LAK on r²SCAN geometries predicts that an O atom (bonded to 1 In and 2 Ga; 2.50 Å from the defect) at an O vacancy holding one H (charge -1; as H on metal; the missing O was bonded to 1 In, 2 Ga and 1 Zn; nearest metals Ga at 1.9 Å, Ga at 2.2 Å, In at 2.3 Å, Ga at 2.9 Å and Zn at 3.0 Å) in underdense amorphous InGaZnO4 of density 4.75 g/cm³ (remark: such values missed their lab check; a learned potential made the glass; metals trap two of the electrons, and in HSE06 such forms are almost never as stable as charge +1) has an oxygen-17 quadrupolar coupling C_Q of 4.99 MHz.